CoNi$_2$Cu$_5$ (space group #6), neutral O$_\text{i}$ center, calculated in a cell of 32 atoms; HSE06 hybrid DFT; N(E) within ~0.4 eV of E$_F$: 0.231 states/eV per atom; spin polarization near the Fermi level: -11.59 %; total magnetic moment per cell: 14.74 μ_B; largest atomic spin magnetic moment: 2.165 μ_B